Computed values

## AgCd2GaTe4 (space group No. 121)
r2SCAN+rVV10 results
average Bader charge of Ag: 0.16 e
average Bader charge of Cd: 0.59 e
average Bader charge of Ga: 0.74 e
average Bader charge of Te: -0.52 e

## ScSiSm (space group No. 139)
DFT (r2SCAN) results
shear modulus G: 51.3 GPa
modulus of elasticity: 125 GPa
Poisson's ratio ν: 0.22
D_calc: 5.20 g cm⁻³
bulk modulus (K): 74.5 GPa
universal anisotropic index: 0.25

## CuCrRhSe4 (space group Imma)
hybrid DFT (HSE06) results
calculated band gap: 0.00 eV

## GdGePd2 (space group No. 62)
DFT (r2SCAN) results
density of electronic states at ε_F: 0.38 per eV per atom

## Au2Sc2Y (space group No. 127)
DFT (r2SCAN) results
average Bader charge of Y: 1.13 e
average Bader charge of Sc: 1.53 e
average Bader charge of Au: -2.10 e

## BiCaGaO4 (space group No. 63)
r2SCAN shifted to the HSE06 gap results
real part of the refractive index for E ∥ a at 589 nm: 2.12
RI at 589 nm (along b): 2.22
index of refraction along c at a wavelength of 589 nm: 2.26

## CuO8S2Zn (space group No. 14)
DFT (r2SCAN) results
m*_DOS (electrons): 13 m_e
effective density of states at the conduction band edge at room temperature: 1.2e+21 per cm³
spacing of the two lowest conduction bands in the spin channel of the CBM: 3.70 eV
effective mass of a hole (m*_h): 3.8 m_e
hole density-of-states effective mass: 6.1 m_e
N_V (300 K): 3.8e+20 per cm³

## Au2BaLa (space group No. 31)
DFT (r2SCAN) results
wavelength at the reflectance minimum: 440 nm
dip reflectance: 25 %

## Br4CsRb2Tl (space group No. 10)
hybrid DFT (HSE06) results
calculated direct gap E_g^dir: 4.73 eV
calculated SOC-corrected band gap: 4.42 eV
calculated min. direct gap (incl. SOC): 4.46 eV

## Al3Ge2Sc3Zn (space group No. 189)
DFT (r2SCAN) results
cell volume per atom: 17.6 A^3/atom

## MgScZn2 (space group No. 225)
DFT (r2SCAN) results
minimum magnesium–zinc bond distance d_min: 2.83 Å
minimum scandium–zinc bond distance d_min: 2.83 Å

## MgNiSi (space group No. 139)
DFT (r2SCAN) results
hyperbolic window width: 0.00 eV
average interband contribution to Im(ε) in the 800–2500 nm range: 18

## BaYAuSe2S (space group Cmcm)
r2SCAN+rVV10 shifted to the HSE06 gap results
static refractive index n(0): 2.66
high-frequency relative permittivity: 7.08
real refractive index (589 nm): 2.90
birefringence in the long-wavelength limit: 0.052
birefringence (λ = 589 nm): 0.085
direct absorption onset at α = 1 μm⁻¹: 2.45 eV

## C16H20Cl2NiO10 (space group No. 2)
r2SCAN+rVV10 results
Ni atomic magnetic moment μ(Ni): 1.69 μB

## Mn8Ru3Ta (space group No. 156)
DFT (r2SCAN) results
worst-axis resistivity scaling figure of merit ρ_0 × λ: 74.6 ×10⁻¹⁶ Ω m²

## RuRh2PtGa4 (space group R-3m)
DFT (r2SCAN) results
400–700 nm absorption cross section per volume of a sphere in water in the small-particle limit: 16 μm²/μm³
700–1350 nm absorption cross section per volume of a sphere in water in the small-particle limit: 6.1 μm²/μm³

## Cr2Li5O10V3 (space group No. 2)
hybrid DFT (HSE06) results
highest Cr on-site moment magnitude within atom-centered spheres: 2.38 μB
highest V on-site moment magnitude within atom-centered spheres: 1.51 μB

## Y2RuGa3 (space group P63/mmc)
DFT (r2SCAN) results
400–700 nm absorption cross section per volume of a sphere in water in the small-particle limit: 13 μm²/μm³
700–1350 nm absorption cross section per volume of a sphere in water in the small-particle limit: 4.2 μm²/μm³

## AuCuRhZn (space group No. 47)
DFT (r2SCAN) results
ε″ (interband, 3 eV): 15
ε″ (interband, 5 eV): 6.2

## RbCoTiTe3 (space group P21/m)
r2SCAN+rVV10 results
magnitude of C_Q(Co): 31.8 MHz
highest Co NQR frequency: 6.53 MHz
V_zz at the Ti nucleus: -2.38 ×10²¹ V/m²
EFG asymmetry parameter η at the Ti site: 0.49
magnitude of C_Q(Ti): 14.2 MHz
highest Ti NQR frequency: 2.97 MHz

## Mg3Zn2 (space group No. 71)
DFT (r2SCAN) results
worst-axis resistivity scaling figure of merit ρ_0 × λ: 16.8 ×10⁻¹⁶ Ω m²

## Cl6CsFeY (space group No. 5)
r2SCAN+U+rVV10 results
total magnetic moment per atom: 0.44 μ_B/atom

## B2Cr3Ni (space group No. 42)
DFT (r2SCAN) results
intraband plasma frequency: 1.56 eV
√⟨v_F²⟩: 1.55 ×10⁵ m/s
resistivity–mean free path product (ρλ): 33.3 ×10⁻¹⁶ Ω m²
minimum plasma frequency: 1.19 eV
maximum plasma energy ħω_p: 1.73 eV
resistivity–mean free path product along the best axis: 27.5 ×10⁻¹⁶ Ω m²

## AlCu4Pd5 (space group No. 123)
DFT (r2SCAN) results
reflectance at 450 nm: 56 %
reflectance at 550 nm: 61 %
reflectance at 633 nm: 65 %
reflectance at 650 nm: 66 %